DFT results

Formula, Symmetry, System, Functional, Result
hexagonal Ca9Te2SeC9, "P-62m, no. 189", -, r2SCAN, density 3.157 g/cm³; mean distance to the nearest neighbour 2.142 Å; lattice constant a 7.180 Å; lattice constant c 9.461 Å; mean distance from Se to its 6 nearest neighbours 2.994 Å; mean distance from Te to its 6 nearest neighbours 3.103 Å
SnSe, -, "(110) film, about 8 Å thick, with S for the outermost Se", PBEsol, calculated smallest direct gap 0.735 eV
monoclinic SbSe2, "C2/m, no. 12", "nanosheet, 1 layer", HSE12, calculated band gap 1.9 eV
rhombohedral Ga3AlP3Sb, "R3m, no. 160", "(11-20) surface plane, 4.0 Å film", HSE06, calculated band gap 2.5 eV
tetragonal LiSr2AgO4, "P4/mmm, no. 123", "neutral O self-interstitial (O_{i}), 32-atom cell, from the pure elements", SevenNet-l3i5 (machine-learned potential), formation energy 0.7 eV
orthorhombic CdHgSSe, "Pmn21, no. 31", "(100) surface plane, 6.3 Å film", LDA, ionization potential 6.0 eV
B4P2AsSb, Pmm2, "neutral B-on-P antisite, 32-atom cell", TM, calculated widest gap near the Fermi level 0.395 eV; calculated gap between filled and empty levels 0.000 eV
tetragonal Th2NSbO, "I-4m2, no. 119", "(100) surface plane, 12.0 Å film", LDA, calculated band gap 0.0 eV
monoclinic Al3GaTeSeS2, "Pm, no. 6", -, PBEsol, density 3.394 g/cm³; mean distance to the nearest neighbour 2.374 Å; lattice constant a 5.798 Å; lattice constant b 3.793 Å; lattice constant c 9.376 Å; β of the conventional cell 90.67 °
monoclinic Ba2In2Bi2P, "C2/m, no. 12", -, PBEsol, elastic Debye temperature 161.2 K
tetragonal Mn2FeInN, "P4/mmm, no. 123", "neutral antisite Fe on the In sublattice (Fe_{In}), 30-atom cell", r2SCAN, mean outward shift of the defect site's first shell of neighbours -0.076 Å; largest shift of a host atom 0.119 Å
Mg2C3, Pnnm, "(001) surface, 5.6 Å film", HISS, electron affinity 2.3 eV